Computed values

crystal  system  theory  remark  ¹H a_iso [MHz]  principal value of A(¹H) with the smallest magnitude [MHz]  ¹H A-tensor principal value (middle by absolute value) [MHz]  largest-magnitude principal value of the ¹H hyperfine tensor [MHz]
InGaZnO4 in the amorphous state  H atom (neighbours Zn at 1.71 Å (which has 3 O), In at 1.91 Å (4 O); nearest O at 2.50 and 2.57 Å) at an O vacancy holding one H (charge 0; as H on metal; the missing O was bonded to 3 In and 1 Zn; nearest metals In at 2.1 Å, Zn at 2.3 Å, In at 2.5 Å, In at 2.8 Å and Ga at 3.0 Å)  LAK on r2SCAN geometries  not checked against measurements; a learned potential made the glass; this form is never the stable one in HSE06  3.7  3.0  3.1  5.0
a-GaZnO (Ga:Zn = 1:1)  H atom (neighbours Zn at 1.68 Å (which has 5 O); nearest O at 2.38 and 2.49 Å) with the most spin in its sphere at interstitial H (charge 0; as H on metal; nearest metals Zn at 1.7 Å, Zn at 2.4 Å, Ga at 2.6 Å, Zn at 2.9 Å and Ga at 3.0 Å)  HSE06 on r2SCAN geometries  a learned potential made the glass; this form is never the stable one in HSE06  1001  999  1001  1003